First-principles data

C15 LaAl2, Ge substitutional on Al, 1 out of 16 | HSE06 | substitution energy -0.23 eV
Mg2Cd5ZnS8 (magnesium cadmium zinc sulfide) in Cm, no. 8, neutral Mg interstitial, pure-element reservoirs, 32-atom supercell | r²SCAN+SOC (remark: doubtful: it includes the strain energy of another functional's geometry) | formation energy 1.57 eV
BaAgGaGe2 (barium silver gallium germanide) in I-4m2, no. 119 | HSE06 | calculated band gap 0.00 eV
CdIn4Sb4S in R3m, no. 160, (11-20) facet, thickness t = 9.1 Å | r2SCAN | electron affinity 3.75 eV
Nb4AlC2P in P-6m2, (11-20) surface, 7.9 Å film | LDA | work function 3.69 eV
B2 ScPt in Pm-3m, no. 221, (110) facet, thickness t = 9.2 Å | rev-vdW-DF2 | work function 3.83 eV
Cr-Fe-Al compound CrFe2Al in P4/mmm, no. 123, W substitutional on Cr, 1 out of 8 | PBEsol (remark: doubtful) | net spin moment of the cell 0.000 μB
AuCu6Sn5 in P-6m2, Pt substituting for Cu (site 1 of 3), 1 in 18 | MS0 (remark: doubtful: it includes the strain energy of another functional's geometry) | substitution energy -1.24 eV
RuRh3 in P63/mmc, (0001) surface, 4.3 Å film | r2SCAN | surface energy 2.32 J/m2
CoAu5, (101) film, about 11 Å thick ({331} on the underlying cubic axes), with Ag for the outermost Au | r2SCAN | magnetic moment 0.33 μB/atom
Ti-Ru-Fe compound Ti4RuFe3 in P4/mmm, no. 123 | mBEEF | density of states within about 0.2 eV of the Fermi level 0.224 states/eV per atom
Ba2Sr2S3O in I4/mmm, no. 139 | HSE06 | shear modulus (Hill average) 30.39 GPa | Young's modulus (Hill average) 76.00 GPa | Poisson's ratio (Hill average) 0.251 | longitudinal speed of sound in a polycrystal 4.673 km/s | transverse speed of sound in a polycrystal 2.696 km/s | elastic Debye temperature 293.8 K
Ti2CoCu3Al2 in Pm, neutral Ti vacancy (next to 4 Al, 6 Cu and 4 Ti), 32-atom cell | HSE06 | density of states within about 0.4 eV of the Fermi level 0.403 states/eV per atom
VTa2NbC4 (vanadium tantalum niobium carbide) in R3m, no. 160 | HISS | density of states within about 0.2 eV of the Fermi level 0.304 states/eV per atom
ScCu2Al in Fm-3m, (110) surface, 8.7 Å film | AM05 | work function 3.43 eV
Mg5Zn2O7 (magnesium zinc oxide) in Immm, no. 71 | SevenNet-l3i5 (machine-learned potential) | shear modulus (Hill average) 84.07 GPa | Young's modulus (Hill average) 212.5 GPa | Poisson's ratio (Hill average) 0.264
gray As, two-dimensional (2D) nanosheet, 2L | LDA (remark: doubtful: the gap is so narrow that the bands may be crossed or inverted) | calculated band gap 0.04 eV [expt.: bulk As (amorphous): band gap = 1.18 eV (300 K)]
Y4ZnN3 in P63/mmc, neutral H interstitial, 48-atom cell | r2SCAN | largest shift of a host atom 0.092 Å
Ti-Nb-Mo compound TiNb2Mo5 in I4/mmm, no. 139, Ta substitutional on Ti, 1 out of 4 | r2SCAN | lattice constant a 6.378 Å | lattice constant c 6.372 Å | mean distance from the doped site to its 8 nearest neighbours 2.765 Å | change in volume per atom 0.418 %
Ca-Au-In-Ga compound Ca2Au3InGa4 in P-4m2, no. 115, Zn substitutional on In, 1 out of 4 | r²SCAN+SOC | density of states within about 0.4 eV of the Fermi level 0.375 states/eV per atom
Ti2TaNbC4 (titanium tantalum niobium carbide) in Pmmm, no. 47, neutral Ta-on-Ti antisite defect, pure-element reservoirs, 32-atom supercell | HSE06 (remark: doubtful: it includes the strain energy of another functional's geometry) | formation energy 0.58 eV
Tl2HgSnTe4 (thallium mercury tin telluride) in I-42m, no. 121 | r2SCAN | shear modulus (Hill average) 11.74 GPa | Young's modulus (Hill average) 30.05 GPa | elastic constant C11 33.19 GPa | elastic constant C12 17.22 GPa | elastic constant C13 13.76 GPa | elastic constant C33 50.91 GPa
Ba3BiO (barium bismuth oxide) in R-3m, no. 166, Si substitutional on Bi, 1 out of 7 | optB88-vdW (remark: doubtful: it includes the strain energy of another functional's geometry) | substitution energy 1.61 eV
ZrTa3C4 (zirconium tantalum carbide) in I4/mmm, no. 139, neutral vacant Ta site (site 1 of 2), pure-element reservoirs, 40-atom supercell | PBEsol (remark: doubtful) | formation energy 5.33 eV